First-principles data

Within HSE06-D3(BJ)//r2SCAN+rVV10, the reaction Sc(acac)* + F* + Sn(acac)2(g) → Sc(acac)2* + SnF(acac)(g) at a top Sc atom (originally bonded to 6 F) on ScF3(100) at its sixfold site (1.62 nm² cell) (remark: not checked against measurements; a state may be metastable; crowded by its periodic images) is found to have a reaction energy of the ligand's uptake of -0.09 eV.
the reaction (Cp)* → CHCHCHCHCH* on Si-terminated NiSi2(111) was studied in optB88-vdW//rev-vdW-DF2 (remark: not checked against measurements), where its reaction energy (each species adsorbed separately) equals 0.39 eV.
A vacant Ga site complexed with a Si dopant on a Ga site in IGZO (P2/m, monoclinic) (Ga and Zn ordered in rows, charge -1, spin 1/2, about C1 symmetry, nucleus: O with 1 Ga at 1.89 Å and 1 Zn at 2.00 Å, with the most spin) was studied in r2SCAN on HSE06 geometries (remark: this charge is never the stable one; in a test radical the isotropic part was over 25% off the all-electron value), where its isotropic ¹⁷O hyperfine coupling a equals -82.2 MHz and its axial ¹⁷O hyperfine coupling b (A∥ = a + 2b) equals -101 MHz.
Within r2SCAN+rVV10//rev-vdW-DF2, the reaction Pt(MeCp)(CH3)3(g) + 1/3 Si3H8(g) → PtSi(s) + cyclo[C(CH2)CHCHCHCH](g) + 3/2 C2H4(g) + 10/3 H2(g) (remark: this method missed its lab check, putting depositions too far uphill) is found to have an electronic reaction energy of 0.36 eV, a reaction free energy with each gas at 1 bar (200 °C) of -2.76 eV, a reaction free energy with each gas at 1 bar (300 °C) of -3.30 eV and a reaction free energy with each gas at 1 bar (400 °C) of -3.84 eV.
An In atom (neighbours O at 2.15, 2.15, 2.16, 2.20, 2.21 and 2.63 Å; nearest metal Ga at 3.13 Å; 4.08 Å from the defect) at an O vacancy holding one H (charge 0; as H on metal; the missing O was bonded to 2 In and 1 Ga; nearest metals Ga at 1.6 Å, In at 2.2 Å, In at 2.7 Å, Ga at 3.1 Å and Ga at 3.4 Å) in amorphous In-Ga oxide (In:Ga = 1:2) was studied in r2SCAN (remark: not checked against measurements; a learned potential made the glass; this method's Ga and In couplings were 30 to 70% too small in two measured radicals; the isotropic part lacks core polarization; this form is never the stable one in HSE06), where its isotropic ¹¹⁵In hyperfine coupling equals 137 MHz, its principal ¹¹⁵In hyperfine value (smallest in size) equals 134 MHz, its principal ¹¹⁵In hyperfine value (middle in size) equals 135 MHz and its principal ¹¹⁵In hyperfine value (largest in size) equals 143 MHz.
Within PBEsol on HSE06 geometries, the mean line of the regular O atoms inside the amorphous SiO2 in a stack of nitrided SiO2 on Si0.75Ge0.25(110) strained to Si (remark: one small model of the interface) is found to have a standard deviation over atoms of the initial-state O 1s shift of 0.14 eV.
Within ωB97M-V//ωB97X-D3(BJ), the gas-phase ion-pair formation e⁻ + Ge2H4 → GeH2⁺ (as loosely held pieces) + GeH2⁻ + e⁻ (parent molecule: digermene) (remark: not checked against measurements; unsure, as CCSD(T) disagrees) is found to have a thermochemical threshold energy at 0 K of 9.26 eV.
Within ωB97M-V//ωB97X-D3(BJ), gaseous ReH (name: rhenium monohydride) (remark: not checked against measurements; includes a large, rough spin-orbit shift) is found to have an anion vertical detachment energy of 0.63 eV.